Computed values

With GAM, we obtain for ScRu3B2 (P6/mmm, #191) a density of states within about 0.2 eV of the Fermi energy of 0.642 states/eV per atom.